First-principles data

With r2SCAN meta-GGA, we obtain for Mg(Nb) in rhombohedral KNbO3 (14.3% Mg-doped) a lattice constant a of 5.699 Å, a lattice constant c of 6.980 Å, a mean distance from the doped site to its 6 nearest neighbours of 2.088 Å and a change in volume per atom of 0.583 %.

Calculations on a thin film exposing the (100) face of CaPd2Sn (thickness: approx. 8 Å, indexing: ordered cell, substitution: Ge for outermost Sn) with HSE06 hybrid DFT yield a work function of 3.09 eV.

With r2SCAN meta-GGA, we obtain for LaAuO (P4/nmm) a volume of 20.7 Å³/atom.

Calculations on the (10-10) HfZr2Co3 surface (P-3m1) (t_film = 11.5 Å) with r2SCAN meta-GGA (remark: doubtful) yield a work function of 3.57 eV.

Calculations on the (001) wolframite-type GaTaO4 surface (P2/c) (t_film = 9.9 Å) with DFT-LDA yield an electron affinity of 4.31 eV.

Calculations on the (101) BaScSi surface (P4/nmm) (t_film = 8.0 Å) with HSE06 hybrid DFT yield a calculated band gap of 0.00 eV.

With r2SCAN meta-GGA, we obtain for a substitutional vanadium impurity at the Cr site in MgCoCrS4 (Imma) (substitution level 1/4) a net spin moment of the cell of 11 μB and a largest spin moment on one atom of 2.852 μB.

With r2SCAN meta-GGA, we obtain for neutral V(Si) in RhPtSi (F-43m) (supercell size: 48 atoms) a density of states within about 0.4 eV of the Fermi level of 0.408 states/eV per atom.